First-principles data

| formula | symmetry | method | V/N [Å3/atom] |
|---|---|---|---|
| SrCoNi2 | R-3m | MACE-MPA-0 (machine-learned potential) | 19.1 |
| Sn2NiRuTa2 | No. 122 | HSE06 | 18.5 |
| Cd3Mg2Se2Te3 | No. 44 | r2SCAN | 31.9 |
| V3Ag2 | Fmmm | HSE06 | 15.0 |
| Zr6N2O | No. 58 | r2SCAN | 16.1 |
| SrNiTeO6 | P312 | r2SCAN+rVV10 | 13.0 |
| CuAsO4 | No. 109 | r2SCAN | 9.5 |
| SnAlTi6 | No. 164 | HSE06 | 17.1 |